Computed values

Ba2ZnIn [Fm-3m] by DFT-r2SCAN -> shear modulus 14.8 GPa, Young's modulus 36.7 GPa, Poisson ratio 0.24, density 5.15 g/cm³, hydrostatic bulk modulus 23.8 GPa, universal anisotropy index 0.54
YMgPtAg [F-43m] by DFT-r2SCAN -> volume 19.7 Å³ per atom
YNbPd2Sn2 [Pmn21] by DFT-r2SCAN -> electrons per atom (filled shells, Sn 5s) 1.3, band centre from the valence band top (filled shells, Sn 5s) -7.53 eV, electrons per atom (filled shells, Sn 5p) 3.0, band centre from the valence band top (filled shells, Sn 5p) -2.38 eV
La3Cu2Zn [Cmmm] by DFT-r2SCAN -> absorption of a small sphere in water (400 to 700 nm) 21 μm²/μm³, absorption of a small sphere in water (700 to 1350 nm) 6.6 μm²/μm³
Ta2VSe2S4 [R3m] by r2SCAN+rVV10 -> band centre from the Fermi level (filled shells, S 3p) -3.38 eV
MnNb3Te6 [P6322] by r2SCAN+rVV10 -> nearest neighbours (Mn–Te) 2.79 Å, nearest neighbours (Nb–Te) 2.79 Å
Sr3Co2RhO9 [C2] by DFT-HSE06 -> sizes of the largest moments within atomic spheres (Co) 2.90 μB, sizes of the largest moments within atomic spheres (Rh) 1.36 μB, sizes of the largest moments within atomic spheres (O) 0.27 μB
CuZnP4O12 [C2/c] by r2SCAN shifted to the HSE06 gap -> onset of direct absorption at 1 per μm 5.02 eV, calculated onset above band gap 0.65 eV, onset of direct absorption at 10 per μm 5.07 eV, direct absorption at 589 nm 0.00 per μm, efficiency of an ideal solar cell 0.5 μm thick by direct absorption 0.0 %
BaLa3Cr3TiO12 [Pmmm] by r2SCAN+U -> net magnetic moment 0.00 μB per atom
Ca4BiAsO [I4mm] by DFT-HSE06 -> calculated least direct gap 1.94 eV, calculated band gap with spin-orbit coupling 1.29 eV, calculated least direct gap with spin-orbit coupling 1.45 eV
LuScO3 [P63/mmc] by DFT-r2SCAN -> energy above hull 59 meV/atom, cohesive energy 7.18 eV/atom, density 6.80 g/cm³
La3AuGa3Ge2 [P-62m] by DFT-r2SCAN -> field gradient Vzz (La) 5.40 ×10²¹ V/m², field gradient's asymmetry (La) 0.45, quadrupole coupling size (La) 26.9 MHz, highest NQR line (La) 5.64 MHz, field gradient Vzz (Ga) -4.02 ×10²¹ V/m², field gradient's asymmetry (Ga) 0.61
Pd13Sb2 [P-1] by DFT-r2SCAN -> plasma frequency 3.69 eV, rms Fermi velocity 3.76 ×10⁵ m/s, resistivity times mean free path 14.7 ×10⁻¹⁶ Ω m², lowest plasma frequency 3.31 eV, highest plasma frequency 3.96 eV, resistivity times mean free path along best axis 13.0 ×10⁻¹⁶ Ω m²
BiMg2MnO6 [R3] by r2SCAN+U -> volume 11.0 Å³ per atom
NaTl4In3Br8 [R-3m] by r2SCAN+rVV10 -> mean electron effective mass 0.30 electron masses
MgMnScS4 [C2/c] by DFT-r2SCAN -> net magnetic moment 0.00 μB per atom
Fe4CoPtSi2 [P-4m2] by DFT-r2SCAN -> magnetisation 1.37 T, spin polarisation at Fermi level 86 %
Na2Ca3PbO6 [C2/m] by DFT-r2SCAN -> nearest neighbours (Pb–O) 2.22 Å, nearest neighbours (Ca–O) 2.31 Å, nearest neighbours (Na–O) 2.43 Å
Rb3(SO4)F [I4/mcm] by DFT-HSE06 -> calculated band gap 7.06 eV
CaAc2TlN [P4/mmm] by r2SCAN+rVV10 -> formation energy -0.89 eV per atom
Na2Co2(C2O4)3·2H2O [P21/c] by DFT-HSE06 -> calculated band gap 4.36 eV
Mg3Sc4S8 [C2/m] by DFT-r2SCAN -> electrons per atom (filled shells, Sc 3d) 1.8, electrons per atom (filled shells, S 3p) 5.0, band centre from the Fermi level (filled shells, S 3p) -4.82 eV
TiTeSe [C2/m] by r2SCAN+rVV10 -> field gradient Vzz (Ti) -2.25 ×10²¹ V/m², field gradient's asymmetry (Ti) 0.18, quadrupole coupling size (Ti) 13.4 MHz, highest NQR line (Ti) 2.87 MHz, field gradient Vzz (Te) -12.2 ×10²¹ V/m², field gradient's asymmetry (Te) 0.97
VW2Mo2 [R-3m] by DFT-r2SCAN (remark: metallic, and in good metals electrons carry most of the heat) -> bulk over shear modulus 2.20, longitudinal sound speed 5.79 km/s, transverse sound speed 3.08 km/s, mean sound speed 3.44 km/s, Debye temperature 413 K, minimum lattice thermal conductivity 1.1 W/(m K)